First-principles data

PBEsol ΔSCF on r2SCAN+rVV10 geometries gives a Cl atom (in Cl4Ta; bonded to Ta, and to In of the surface) of reacted TaCl5 (split into Cl4Ta (on In and O) and Cl (on Ga)) on OH-terminated amorphous InGaZnO4 (6.9 OH nm⁻²) (at a coverage of 0.86/nm²) (remark: not checked against measurements; one small patch, and a learned potential made the glass; the surface is metastable, as it has a lower form; other products may be lower) a shift in chlorine 2p3/2 binding energy from the average for nonequivalent chlorine atoms bonded to tantalum in TaCl5 vapor of -2.60 eV.